DFT results

- regular Si-Si bond with added H and NH2 near the interface of nitrided SiO2 on Si(001), 1.2 angstroms inside the silicon from interface 1: r²SCAN (remark: one site in one model; this method missed its lab check) relaxed Si-H bond length, charge 0 1.557 Å, harmonic Si-H stretch wavenumber, charge state 0 1745 cm⁻¹, anharmonic Si-H stretch wavenumber, charge state 0 1657 cm⁻¹, harmonic Si–deuterium stretch wavenumber, q = 0 1256 cm⁻¹, anharmonic Si-D LVM wavenumber, q = 0 1208 cm⁻¹
- Si dangling bond (backed by two Si and one Ge) with added H near the interface of SiO2 on Si0.5Ge0.5(001) strained to Si, 0.8 Å deep in Si0.5Ge0.5, measured from interface 2: r²SCAN (remark: one site in one model; this method missed its lab check) relaxed Si-H bond length, charge 0 1.480 Å, harmonic Si-H stretch wavenumber, charge state 0 2243 cm⁻¹, anharmonic Si-H stretch wavenumber, charge state 0 2180 cm⁻¹, harmonic Si–deuterium stretch wavenumber, q = 0 1614 cm⁻¹, anharmonic Si-D LVM wavenumber, q = 0 1581 cm⁻¹